Q: What does r²SCAN give for monoclinic Ir₂MnCa₂ (C2/c)?
A: The saturation magnetic polarisation Js is 0.032 T and the spin polarization P at the Fermi energy is -34 %.

Q: What does r²SCAN give for tetragonal Al₄MgSc₅ (P4/mmm)?
A: The width of the energy range where the principal components of Re ε differ in sign is 0.00 eV and the average interband contribution to Im(ε) in the 800–2500 nm range is 25.

Q: What does r²SCAN give for tetragonal CoRh₂Sb?
A: The ε2^inter(0.5 eV) is 15, the ε2^inter(0.75 eV) is 14, the ε2^inter(1 eV) is 16, the ε2^inter(1.25 eV) is 17, the ε2^inter(1.5 eV) is 21 and the ε2^inter(2 eV) is 24.

Task: estimate the r²SCAN+U result for rhombohedral PuIn₂TlI₆ (R3).
Answer: on-site magnetic moment m_Pu 4.94 Bohr magnetons

Task: estimate the r²SCAN result for tetragonal Hf₂Y₂O₅Se₂ (I4/mmm).
Answer: number of electrons in occupied 4p states per Se atom 4.7 and occupied Se 4p band center relative to the valence band maximum -1.81 eV

Q: What does r²SCAN+rVV10 shifted to the HSE06 gap give for orthorhombic Rb₅OIBr₂ (Immm)?
A: The n∞ is 1.64, the ε∞ is 2.69, the refractive index at a wavelength of 589 nm is 1.68, the long-wavelength refractive-index anisotropy is 0.016, the birefringence at 589 nm is 0.010 and the direct absorption edge (α = 1 μm⁻¹) is 2.89 eV.

Q: What does r²SCAN+rVV10 give for rhombohedral AuY₈Ge₃Te₄ (R-3m)?
A: The volume-specific absorption cross-section σ_abs/V of a small sphere in H₂O (400–700 nm) is 14 μm²/μm³ and the volume-specific absorption cross-section σ_abs/V of a small sphere in H₂O (700–1350 nm) is 7.8 μm²/μm³.

Task: estimate the r²SCAN result for rhombohedral Ga₄CuNi₂Y (R-3m).
Answer: wavelength at the reflectance minimum 570 nm and dip reflectance 42 %

Q: What does r²SCAN give for IrF3 (Fd-3m)?
A: The E_coh (SOC) is 3.79 eV atom⁻¹.

Task: estimate the r²SCAN result for monoclinic Ga₂Au₈Cu₃ (P2/m).
Answer: V/N 17.3 Å³/atom

Q: What does r²SCAN give for orthorhombic PtNi₁₄Mo (Amm2)?
A: The ωp is 3.16 eV, the √⟨v_F²⟩ is 2.01 ×10⁵ m/s, the ρ·λ is 12.2 ×10⁻¹⁶ Ω m², the lowest free-carrier plasma energy is 2.26 eV, the maximum plasma energy ħω_p is 3.62 eV and the ρλ along the most favorable axis is 9.26 ×10⁻¹⁶ Ω m².

Q: What does r²SCAN give for cubic In₂Y₆C (Fm-3m)?
A: The number of electrons in occupied 2p states per C atom is 3.3 and the centroid of the occupied C 2p PDOS (EF = 0) is -2.89 eV.

Q: What does r²SCAN give for LiBiCdF6 (P-31c)?
A: The first-neighbor distance r(Li–F) is 2.04 Å, the first-neighbor distance r(Cd–F) is 2.22 Å and the first-neighbor distance r(Bi–F) is 2.28 Å.

Task: estimate the r²SCAN result for tetragonal AgRaLiAs₂ (I-4m2).
Answer: formation energy -0.76 eV atom⁻¹

Task: estimate the r²SCAN+rVV10 result for triclinic C₁₃H₁₀CrO₅ (P-1).
Answer: electron effective mass at 4° from the a axis 15 m_e and conduction-band effective mass at 18° from the c axis 17 m_e

Q: What does r²SCAN give for Ag9InGa2 (P4/mmm)?
A: The smallest silver–silver separation d_min is 2.88 Å, the first-neighbor distance r(Ag–Ga) is 2.88 Å and the first-neighbor distance r(Ag–In) is 2.90 Å.

Q: What does r²SCAN+rVV10 give for monoclinic Pb₃Te₂At₂ (C2/m)?
A: The first-neighbor distance r(Pb–Te) is 3.09 Å and the first-neighbor distance r(Pb–At) is 3.30 Å.

Q: What does r²SCAN give for TlHg2CdF8 (Pmmm)?
A: The V/N is 14.2 Å³/atom.

Q: What does r²SCAN give for the 197Au Mössbauer effect in cubic InZnAuSc (F-43m)?
A: The Mössbauer quadrupole splitting of gold is 0.00 mm/s.

Q: What does r²SCAN give for triclinic Ir₂NiCo₂ (P-1)?
A: The number of electrons in occupied 3d states per Co atom is 7.7, the centroid of the occupied Co 3d PDOS (EF = 0) is -2.78 eV, the number of electrons in occupied 3d states per Ni atom is 8.8, the centroid of the occupied Ni 3d PDOS (EF = 0) is -2.29 eV, the number of electrons in occupied 5d states per Ir atom is 8.0 and the centroid of the occupied Ir 5d PDOS (EF = 0) is -3.82 eV.

Task: estimate the r²SCAN result for hexagonal Mo₃Hf₂Si (P6₃/mmc).
Answer: average QTAIM charge of Hf 1.35 e, average QTAIM charge of Mo -0.58 e and average QTAIM charge of Si -0.97 e

Q: What does r²SCAN give for monoclinic Mo₂CoS₄ (C2/c)?
A: The number of electrons in occupied 3d states per Co atom is 7.6, the occupied Co 3d band center relative to the valence band maximum is -2.70 eV, the number of electrons in occupied 4d states per Mo atom is 5.2, the occupied Mo 4d band center relative to the valence band maximum is -3.23 eV, the number of electrons in occupied 3p states per S atom is 4.5 and the occupied S 3p band center relative to the valence band maximum is -4.43 eV.

Task: estimate the r²SCAN result for monoclinic Pd₃NiTi₂HfAs₄ (Pm) (remark: metallic, and in good metals electrons carry most of the heat).
Answer: Pugh ratio (K/G) 2.38, speed of longitudinal sound waves 5.04 km/s, S-wave velocity VS 2.61 km/s, average elastic wave velocity vm 2.92 km/s, Debye temperature (ΘD) 341 K and minimum lattice contribution to the thermal conductivity 0.88 W m-1 K-1

Task: estimate the r²SCAN result for TiRh4 (I4/m).
Answer: ε2^inter(3 eV) 24 and ε2^inter(5 eV) 6.1